First-principles data

1. monoclinic Mg3Zn5O8 (Pm), shear strain of +1.5% between the [001] and [010] directions: PBE (remark: doubtful: the differences between the cells may be largely numerical noise or rounding) hole eff. mass (directional harmonic avg.) 0.770 m0
2. hexagonal GeSiO4 (P63), at 9 GPa: PBEsol hole eff. mass (directional harmonic avg.) 1.944 m0
3. orthorhombic BaHgGeSe4 (Ama2), shear strain of +5.4% between the [001] and [010] directions: LAK hole eff. mass (directional harmonic avg.) 0.817 m0
4. rhombohedral HgZnSn2O6 (R3): PBEsol (remark: doubtful) hole eff. mass (directional harmonic avg.) 2.871 m0